Simulation summary

* MnCo2In (Fm-3m), on the lattice of MnCo2Al: hybrid DFT (HSE06) net magnetization 1.86 μ_B/atom
* Ce2FeNiN (P4/mmm): DFT (r2SCAN) density of states within about 0.2 eV of the Fermi energy 1.780 states/eV per atom, polycrystalline shear modulus in the Voigt-Reuss-Hill approximation 30.75 GPa, aggregate Young's modulus Y (VRH) 85.22 GPa, c11 182.9 GPa, c12 75.38 GPa, c13 76.01 GPa
* InAl4As4Sb (R3m): SCAN reciprocal of the direction-averaged inverse hole effective mass 0.250 m_e
* Hf2TaVS8 (P3m1): rVV10 density of states within about 0.4 eV of the Fermi energy 0.387 states/eV per atom, spin polarization near the Fermi level 47.79 %, largest single-site spin moment (m_max) 1.155 μB